formula & space group & system & functional & remark & result \\
\hline
the reaction MoO(NH)(OH)* → MoO(OH)N* + H* on Mo/N-terminated β-Mo2N(001) & - & - & optB88-vdW//rev-vdW-DF2 & this method puts whole depositions too far uphill & ΔE$_{rxn}$ (species adsorbed separately) -0.14 eV \\
the reaction SiH3I* → SiH3* + I* on Ni-terminated δ-Ni2Si(100) (axes b < a < c) & - & - & RPBE//rev-vdW-DF2 & it probably has a faster way to split & activation barrier relative to the adsorbed reactant 0.34 eV; energy of the activated complex relative to the reactant in the gas phase -1.04 eV \\
reaction AsO$_2$Br(g) + e⁻ → AsO$_2$⁻(g) + Br(g) & - & - & ωB97M-V//ωB97X-D3(BJ) & not checked against measurements & minimum energy thermochemically required for the reaction at 0 K -1.58 eV \\
Ru(acac)3 adsorbed on Ru(0001) precovered with 0.6 acac per nm² & - & 1.59 nm² cell, acac: acetylacetonate & RPBE//rev-vdW-DF2 & the same calculation in rev-vdW-DF2 missed its lab check on clean surfaces & binding energy to the surface (negative if bound) 1.34 eV; ΔΔE_ads vs. clean surface (positive = weaker binding) 0.28 eV \\
originally adsorbate-free Si(100) with buckled dimer rows in p(2×2) order, with 16.9 F nm⁻² added by adsorption & - & simulation cell with a 1.18 nm² cross-section parallel to the surface & r2SCAN+rVV10 & a rebuilt layer, which a real surface needn't reach; from a provisional projection & pre-modification mean ICOHP of the Si-Si back bonds that survive, at surface Si that becomes bonded to 2 added F -5.46 eV; mean ICOHP of remaining silicon–silicon back bonds after the modification at surface Si attached to 2 added F -5.94 eV \\
monoclinic zirconium oxide & #14 & N-on-O substitution (N$_{\mathrm{O}}$), charge 0, spin 1/2, on the O site with 3 Zr at a mean 2.09 Å, about C1 symmetry, nucleus: Zr with 6 O at 2.04 to 2.27 Å and 1 N at 2.20 Å, 2.2 Å from the atom with the most spin & DD-PBE0 on HSE06 geometries & this charge is never the stable one & ⁹¹Zr nuclear quadrupole coupling constant (NQCC) -28.9 MHz; net unpaired spin inside the atomic Voronoi polyhedron -0.007 electrons \\
pair of neutral Sc and Fe atoms in vacuum & - & in the lowest electronic state located & scalar-relativistic r2SCAN & - & highest occupied orbital eigenvalue ε$_H$ at 0.5 Å -3.52 eV; highest occupied orbital eigenvalue ε$_H$ at 0.6 Å -3.09 eV; highest occupied orbital eigenvalue ε$_H$ at 0.7 Å -3.28 eV; highest occupied orbital eigenvalue ε$_H$ at 0.8 Å -3.21 eV; highest occupied orbital eigenvalue ε$_H$ at 0.9 Å -3.18 eV; highest occupied orbital eigenvalue ε$_H$ at 1 Å -3.10 eV \\
the Σ77 (8-23)[11-2] symmetric tilt grain boundary in fcc Ir & - & - & PBEsol + Landauer transport & the same calculation in r2SCAN missed its lab check & resistance-area product 0.424 fΩ m²; mean electron reflectance 46.5 %; specific Landauer conductance (per unit area) 1.097 ×10¹⁵ S/m² \\
amorphous In-Ga-Zn oxide (In:Ga:Zn = 3:1:1) & - & O atom (neighbours In at 2.12 Å (which has 5 O), In at 2.21 Å (4 O), In at 2.23 Å (6 O), In at 2.24 Å (6 O); 2.43 Å from the defect) at an O vacancy holding one H (charge 0; as H on metal; the missing O was bonded to 2 In, 1 Ga and 1 Zn; nearest metals In at 2.0 Å, In at 2.1 Å, In at 2.5 Å, Zn at 2.6 Å and Ga at 3.2 Å) & LAK on r2SCAN geometries & a learned potential made the glass; this form is never the stable one in HSE06 & local s spin magnetization inside the PAW sphere 0.007 electrons; p-orbital spin population in the atom's PAW sphere 0.072 electrons \\
w-ZnO:Ca with Ca at 41.7% of cation sites & - & zero stress, one Zn$_{28}$Ca$_{20}$O$_{48}$ special quasirandom structure (SQS), single-domain & r2SCAN & the same calculation in r2SCAN+rVV10 missed its lab check & d33,f piezo coefficient of a clamped thin film (c-axis direction) 24.78 pm/V \\
an intermediate of the gas-phase ligand exchange TiI4 + Al(CH3)3 → Ti(CH3)I3 + Al(CH3)2I & - & singlet, with both the old and the new bonds & PBE0-D3(BJ)//ωB97X-D3(BJ) & not checked against measurements & H − H(separated reactants) at 298 K -31.2 kJ/mol \\
monoclinic ordered Sc$_{0.125}$Al$_{0.875}$N & #8 & Ti-on-Sc substitution (Ti$_{\mathrm{Sc}}$), atomically ordered alloy & HSE06 & - & nearest-neighbor Ti-N distance (charge state +1) 1.89 Å; displacement of Ti from the lattice site in charge state +1 0.02 Å; nearest-neighbor Ti-N distance (charge state 0) 1.96 Å; displacement of Ti from the lattice site in charge state 0 0.05 Å; nearest-neighbor Ti-N distance (charge state -1) 2.05 Å; displacement of Ti from the lattice site in charge state -1 0.18 Å \\